Calculated properties

Within r2SCAN+rVV10, the Sb2O3 (100) (valentinite structure)–Pt (001) interface (remark: this method failed a lab check: a work of adhesion's change between two substrates) is found to have a work of separation of 1.10 J/m², a work of adhesion (at most twice the metal's surface energy) of 1.10 J/m² and a contact angle of 124 degrees.

Within r2SCAN+rVV10, P-4m2 HgCdTe2(100) [zincblende (110)] on F-43m ZnSe(110) is found to have a work of separation of 0.16 J/m², a shortest distance across of 2.73 Å and an interface dipole of -0.29 eV.

Within r2SCAN+rVV10, a BiOBr (001)/MgF2 (110) junction is found to have a work of separation of 0.21 J/m², a shortest distance across of 2.87 Å and an interface dipole of -0.19 eV.

an AlP (110)/Ga2AsP (112) [zincblende (110)] junction, lattice match 2 was studied in r2SCAN+rVV10, where its work of separation equals 2.08 J/m², its shortest distance across equals 2.37 Å and its interface dipole equals -0.06 eV.

Within r2SCAN+rVV10, Fm-3m SnF3(100) on Pnnm RuSb2(010) is found to have a work of separation of 0.47 J/m², a shortest distance across of 2.37 Å and an interface dipole of 0.93 eV.

the Ga2O3 (100) (β-gallia structure)–Ir (111) interface was studied in r2SCAN+rVV10 (remark: this method failed a lab check: a work of adhesion's change between two substrates), where its work of separation equals 0.93 J/m², its work of adhesion (at most twice the metal's surface energy) equals 0.93 J/m² and its contact angle equals 133 degrees.

Within r2SCAN+rVV10, the N-terminated Ta2N (11−21) (ε-Fe2N structure)–Cu3Au (111) interface is found to have a work of separation of 2.03 J/m², a work of adhesion (at most twice the metal's surface energy) of 2.03 J/m², a contact angle of 76 degrees and a spacing of 1.50 Å.

Pnma Nb2C(100) on P-3m1 MgAl2C2(10-11) was studied in r2SCAN+rVV10 (remark: this method failed a lab check: work of separation), where its work of separation equals 2.95 J/m².

a NbAs (101)/PmPo (100) junction was studied in r2SCAN+rVV10, where its work of separation equals 2.00 J/m², its shortest distance across equals 2.80 Å and its contact potential equals 2.12 eV.

a V (100)/CrB (010) junction was studied in r2SCAN+rVV10, where its work of separation equals 7.41 J/m², its shortest distance across equals 2.26 Å and its contact potential equals -0.17 eV.

Within r2SCAN+rVV10, the Pd2Si (0001) (Fe2P structure)–Cu (111) interface is found to have a work of separation of 2.97 J/m², a work of adhesion (at most twice the metal's surface energy) of 2.97 J/m², a contact angle of 53 degrees and a spacing of 1.97 Å.

Within r2SCAN+rVV10, a triclinic HfZrO4 (101) [baddeleyite (-101)]/CaMg2N2 (10-11) junction is found to have a work of separation of 1.64 J/m², a shortest distance across of 2.00 Å and an interface dipole of 0.51 eV.